Crystal, Symmetry, Case, Method, Remark, Surface energy per unit area [J/m2]
SnF3, Fm-3m, "(001) surface, 4.3 Å film", HSE06, -, 0.25
Cl2IRbSn(110) slab, No. 2, film thickness 18.4 Å, PBEsol, -, 0.09
PtY3(100) slab, No. 62, film thickness 7.0 Å, MACE-MPA-0 (machine-learned potential), -, 0.91
AgAu2Zn(110) slab, No. 123, film thickness 6.3 Å, PET-OMat-S (machine-learned potential), -, 0.81
CrIr2Pd(11-20) slab, No. 166, film thickness 13.4 Å, rMS-RPBEl, doubtful: it includes the strain energy of another functional's geometry, 2.70
TiGa2, I41/amd, "(001) surface, 6.0 Å film", PET-MAD-S 1.6 (machine-learned potential), -, 1.58
Au5Ni(100) slab, No. 12, film thickness 8.7 Å, EAM (force field), -, 1.13
BNbW(100) slab, No. 63, film thickness 6.5 Å, HSE06, doubtful: it includes the strain energy of another functional's geometry, 4.29
Al3As3Ga3PSb2(010) slab, No. 8, film thickness 6.1 Å, r²SCAN, -, 0.74
BaCuCrTe3, P21/m, "(010) surface, 10.5 Å film", PBEsol, -, 0.58
C2SiTi(010) slab, No. 26, film thickness 11.9 Å, PET-MAD-S 1.6 (machine-learned potential), -, 2.17
GaPd2Sr2(100) slab, No. 43, film thickness 10.1 Å, SG4, doubtful: it includes the strain energy of another functional's geometry, 0.98
CsVCl6, F-43m, "(110) surface, 14.2 Å film", r²SCAN, -, 0.06
InMgNiRh(110) slab, No. 216, film thickness 4.4 Å, r²SCAN, -, 1.31
AlSbTi4(110) slab, No. 12, film thickness 13.6 Å, vdW-DF2, doubtful: it includes the strain energy of another functional's geometry, 1.59
W4C3, R-3m, "(11-20) surface, 7.5 Å film", r2SCAN+rVV10, -, 2.90
Pt2Ta(001) slab, No. 139, film thickness 4.2 Å, HSEsol, doubtful: it includes the strain energy of another functional's geometry, 2.93
FFeO3Te(001) slab, No. 14, film thickness 12.3 Å, HSE06, not the ground state, 1.27
As3Y2Zr(110) slab, No. 139, film thickness 8.4 Å, HSE06, doubtful: it includes the strain energy of another functional's geometry, 0.65
Y2AuZn, Fm-3m, "(110) surface, 5.0 Å film", PET-MAD-S 1.6 (machine-learned potential), -, 1.06
Cs2Pd3S4(110) slab, No. 69, film thickness 10.8 Å, HSE06, doubtful: it includes the strain energy of another functional's geometry, 0.85
AgPd5(110) slab, No. 123, film thickness 11.7 Å, r²SCAN, -, 1.60
CaMgCu, P21/c, "(110) surface, 8.3 Å film", HSE06, doubtful: it includes the strain energy of another functional's geometry, 0.84
C2V3(010) slab, No. 63, film thickness 4.6 Å, PBEsol, -, 4.05